First-principles data

1. Li$_{5}$NbO$_{5}$ (C2/m, monoclinic): r²SCAN (remark: doubtful) directionally averaged hole effective mass (harmonic mean) 1.827 m₀